Calculated properties

* CsMg2Hg2As3 (Pmmm): r2SCAN volume 27.4 Å^3/atom